{"compound": "Mo(110), with half a layer of O in threefold hollows (2×1)", "system": "reaction HfCp(NMe2)3 → Hf(C5H5)(NMe2)2* + NMe2* (HfCp(NMe2)3 = (cyclopentadienyl)tris(dimethylamido)hafnium), 1.12 nm² cell", "method": "RPBE//r2SCAN+rVV10", "remark": "not checked against measurements", "annealed-surface reaction energy, separated reactants to adsorbed products [eV]": 0.81}
{"compound": "amorphous Al2O3 with 7.2 OH/nm²", "system": "WOCl4 adsorbed on a full inhibitor layer of (dimethylamino)trimethylsilane (bound by SiMe3(NMe2) + H* → SiC3H9* + C2H7N; 2.7 per nm²), less one molecule per cell,, in-plane cell area 1.11 nm², pressure of the gas 10 Pa", "method": "transition-state theory on HSE06-D3(BJ)//r2SCAN+rVV10", "remark": "not checked against measurements; one patch of a glass that a learned potential made; the adsorbed precursor has a lower state, perhaps behind a barrier; the slab has a lower form; with estimated vibrations", "log10 of the equilibrium fractional coverage by the intact molecule at 400 °C, ignoring reactions": -2.3}